orthorhombic ordered Ba0.8Sr0.2S [Immm] was studied in r²SCAN+rVV10, where its elastic shear modulus equals 27.9 GPa, its Young modulus equals 70.0 GPa, its Poisson's ratio equals 0.26, its ρ equals 4.19 g/cm3, its hydrostatic bulk modulus equals 47.7 GPa and its AU equals 0.88.

Within r²SCAN, hexagonal Y2HfZn6 [P6/mmm] is found to have a C_abs/V of a small sphere in water (400–700 nm) of 24 μm²/μm³ and a C_abs/V of a small sphere in water (700–1350 nm) of 6.2 μm²/μm³.

orthorhombic TiMo [Imma] was studied in r²SCAN (remark: metallic, and in good metals electrons carry most of the heat), where its electron thermal conductivity ke at room temperature (WF law) equals 24 W m⁻¹ K⁻¹, its bulk-to-shear modulus ratio equals 3.43, its compressional wave velocity equals 5.66 km s⁻¹, its transverse elastic wave velocity vt equals 2.59 km s⁻¹, its average sound velocity equals 2.92 km s⁻¹, its ΘD equals 346 K and its minimum phonon thermal conductivity equals 0.95 W m⁻¹ K⁻¹.

Within r²SCAN shifted to the HSE06 gap, rhombohedral Ra3Cu2H8 [R-3m] is found to have a threshold energy for direct absorption of 1 per micrometer of 3.22 eV, a calculated energy difference ΔE (absorption onset minus band gap) of 0.41 eV, a threshold energy for direct absorption of 10 per micrometer of 3.30 eV, a 589 nm absorption coefficient due to k-conserving transitions of 0.00 per μm and a maximum theoretical PV efficiency for a 0.5-micrometer-thick absorber (direct absorption only) of 2.3 %.